First-principles data

Lu4AsP3 (Pm-3m) / HSE06 hybrid DFT (remark: doubtful: it includes the strain energy of another functional's geometry) / formation enthalpy -1.7 eV/atom
orthorhombic Cs$_3$AsO$_4$ (cesium arsenate) (#44) / AM05 (remark: doubtful: it includes the strain energy of another functional's geometry) / formation enthalpy -1.7 eV/atom; vs measured: Cs3AsO4 (phase not stated): formation enthalpy -1668.5 kJ/mol (298.15 K)
KRuO3 (R-3) / r2SCAN meta-GGA / formation enthalpy -1.4 eV/atom
rhombohedral Ca$_4$NiO$_6$ (#167) / SCAN+rVV10 / formation enthalpy -2.8 eV/atom
orthorhombic CuGaSiSe$_4$ (#40) / r2SCAN meta-GGA / formation enthalpy -0.5 eV/atom
orthorhombic LaAgZn$_2$Si (#44) / mBEEF (remark: doubtful: it includes the strain energy of another functional's geometry) / formation enthalpy -0.4 eV/atom
monoclinic SiGe$_7$ (#8) / PET-OMAD-S (machine-learned potential) / formation enthalpy 0.0 eV/atom
Y6LuGaO (F-43m) / HSE06 hybrid DFT (remark: doubtful: it includes the strain energy of another functional's geometry) / formation enthalpy -0.7 eV/atom
tetragonal Sc$_2$Rh$_4$TlAl (#123) / PBEsol+SOC (remark: doubtful: it includes the strain energy of another functional's geometry) / formation enthalpy -0.8 eV/atom
Nb15Mo (Cmmm) / MACE-MPA-0 (machine-learned potential) / formation enthalpy 0.0 eV/atom
trigonal Mg$_2$Zr$_4$CN (#164) / DFT (PBEsol) / formation enthalpy -0.8 eV/atom
cubic WCo$_{12}$ (#204) / optB88-vdW (remark: doubtful: it includes the strain energy of another functional's geometry) / formation enthalpy 0.2 eV/atom
FeRh4ZnPb2 (P4/mmm) / MACE-MPA-0 (machine-learned potential) / formation enthalpy -0.1 eV/atom
trigonal B$_6$NP$_4$As (#156) / DFT-LDA (remark: doubtful: it includes the strain energy of another functional's geometry) / formation enthalpy -0.3 eV/atom
tetragonal SrCuCl$_4$ (#140) / SevenNet-0 (machine-learned potential) / formation enthalpy -1.5 eV/atom
hexagonal Mg$_4$AlGaO$_7$ (#194) / SevenNet-0 (machine-learned potential) / formation enthalpy -2.5 eV/atom
Ca2MgAg4In3 (P-4m2) / HSE06 hybrid DFT / formation enthalpy -0.2 eV/atom
tetragonal TiZr$_2$Cu (#99) / PET-MAD-S 1.6 (machine-learned potential) / formation enthalpy 0.0 eV/atom
rhombohedral CaAgTeI (#166) / rev-vdW-DF2 / formation enthalpy -1.2 eV/atom
CrGa2 (P6/mmm) / OFR2 / formation enthalpy 0.1 eV/atom
orthorhombic LaAuZn (#62) / AM05 (remark: doubtful: it includes the strain energy of another functional's geometry) / formation enthalpy -0.6 eV/atom
trigonal Mg$_3$Cd$_2$ZnSe$_6$ (#156) / r2SCAN meta-GGA / formation enthalpy -1.1 eV/atom
SrNiF4 (Cmcm) / WC (remark: doubtful: it includes the strain energy of another functional's geometry) / formation enthalpy -2.8 eV/atom
triclinic C$_{10}$H$_8$ClP$_3$ (#2) / mBEEF (remark: doubtful: it includes the strain energy of another functional's geometry) / formation enthalpy 0.0 eV/atom